Ti5C3P2 (R-3m), B substituting for C (site 1 of 2), 1 in 12
functional: r2SCAN+D3(BJ)-ATM
density of states within about 0.4 eV of the Fermi energy: 0.396 states/eV per atom

orthorhombic As2 Mg1 Ni6 P2 (Amm2)
functional: DFT-PBEsol
enthalpy of formation: -0.49 eV/atom